DFT results

OH-terminated amorphous HfO2 (6.7 groups/nm²) bearing O-Ru(PhEt)(Et-chd·H)* formed from Ru(PhEt)(Et-chd) and O-H*, H2 adsorbed, 1.19 nm² periodic slab model by optB88-vdW//r2SCAN+rVV10 (remark: not checked against measurements; one patch of a glass that a learned potential made; the precursor's own reaction is doubtful) => molecular adsorption energy (negative if bound) -0.20 eV
bare TiN(100), H2 adsorbed on a full inhibitor layer of 1,2,4-triazole (bound by triazole → C2H2N3* + ½ H2; 5.6 per nm²), 1.78 nm² cell by r2SCAN+rVV10 => shortest distance from the molecule's H to the surface's N 2.80 Å, net Bader charge of the adsorbed molecule 0.00 e
non-crystalline SiO2 with 4.1 surface OH groups per square nanometer, reaction [C2H3O2]* + Mo(MeCp)(CO)2(NO) → [C2H3O2]Mo(MeCp)(CO)(NO)* + CO (Mo(MeCp)(CO)2(NO) = dicarbonyl(methylcyclopentadienyl)(nitrosyl)molybdenum) at a full inhibitor layer of acetic acid (bound by AcOH + OH* → C2H3O2* + H2O; 3.4 per nm²), less one molecule per cell,, 1.45 nm² periodic slab model by r2SCAN+rVV10 (remark: not checked against measurements; from a constrained structure, not a true saddle; one patch of a glass that a learned potential made; the slab has a lower form) => apparent barrier (transition state vs. separated reactants) 0.86 eV, activation barrier relative to the adsorbed state 1.64 eV
clean (110) facet of W, reaction [C8H17O3P]H* + Hf(NMe2)4 → [C8H17O3P]Hf(NMe2)3* + HNMe2 (Hf(NMe2)4 = tetrakis(dimethylamido)hafnium) at a full inhibitor layer of octylphosphonic acid (bound by OctPO3H2 → PC8H18O3* + ½ H2; 5.4 per nm²), less one molecule per cell,, 1.48 nm² periodic slab model by rev-vdW-DF2//r2SCAN+rVV10 (remark: not checked against measurements; from a constrained structure, not a true saddle; the reference layer relaxed to a lower form) => apparent barrier (transition state vs. separated reactants) 5.69 eV, activation barrier relative to the adsorbed state 6.17 eV